| Formula | Symmetry | Method | Remark | Computed direct band gap [eV] |
|---|---|---|---|---|
| In3PSb2 | Pmm2 | CAM-B3LYP | doubtful | 2.245 |